Formula; Case; Theory; Remark; Mean effective coordination number of La; Mean bond length of La [Å]; Mean Bader charge of La [e]; Shortest distance from La to H [Å]; Mean change in the bond vectors far from the dopants [Å]
slab model of the antipolar orthorhombic Pbca HfO2 (001) surface (free-standing, 6 cation layers); indexed on a 10.0 × 5.2 × 5.0 Å cell, bare, doped with 1 La for Hf and 1 interstitial H per 52 Å² cell, dopants in the middle layers; r2SCAN+rVV10; not checked against measurements; 7.1; 2.408; 2.17; 2.59; 0.05